DFT results

* Al6N5As (P3m1): DFT-PBE density of states within about 0.4 eV of the Fermi level 0.097 states/eV per atom
* wurtzite Si<sub>0.5</sub>Ge<sub>0.5</sub> (P6<sub>3</sub>mc): DFT-PBEsol shear modulus (Hill average) 55.95 GPa, Young's modulus (Hill average) 136.7 GPa, energy relative to the Cm structure 19.88 meV/atom